## SiSn (Imm2), biaxially strained by -1.2% in the (001) plane
GGA-PBEsol results
average volume per atom: 26 Å³ per atom